{"compound": "polar orthorhombic (Pca21) Hf₀.₂₅Zr₀.₇₅O₂ with Sr on 6.25% of the cation sites and compensating vacancies on 3.12% of the O sites", "system": "stress-free, Zr₂₃Hf₇Sr₂O₆₂ SQS supercell, one configuration", "method": "r2SCAN+rVV10", "ECN(O)": 3.3, "mean bond distance of O to its bonded neighbours [Å]": 2.138}
{"compound": "amorphous phase of In-Ga-Zn-O with 2:1:1 cation stoichiometry", "system": "O atom (bonded to 3 In; 3.33 Å from the defect) at two interstitial H from a split H2 (charge 0; as one H on metal and a hydroxyl; the metals nearest to either H are In at 1.7 Å, Zn at 2.5 Å, Ga at 2.6 Å, In at 2.6 Å and Ga at 3.0 Å)", "method": "DFT-r2SCAN", "remark": "such values missed their lab check; a learned potential made the glass; the structure isn't a minimum in HSE06", "¹⁷O C_Q [MHz]": 5.16, "quadrupolar asymmetry": 0.34}